Computed values

| Crystal | Space group | Theory | Result |
|---|---|---|---|
| Ba₂MgSe₃ | Immm, No. 71 | r2SCAN meta-GGA | mean atomic volume 31.2 Å3/atom |
| Pt₂Rh₃Au₄ | Fmm2, No. 42 | BEEF-vdW | ΔHf 0.13 eV per atom |
| GaInB3As5 | Cm | MACE-MPA-0 (machine-learned potential) | VRH shear modulus G 30.49 GPa; VRH-averaged elastic modulus E 80.80 GPa; maximum phonon frequency at Γ (simulation cell) 425.5 1/cm; energy of mixing ΔE_mix (reference states: GaB₄As₅ and GaIn₄As₅, both in space group Cm) 120.8 meV atom⁻¹; Poisson's ratio (Voigt–Reuss–Hill average) 0.325; Vickers hardness (empirical model) 4.604 GPa |
| Ti₅Pb | Cmmm, No. 65 | HSE06 hybrid DFT | ΔHf -0.07 eV per atom |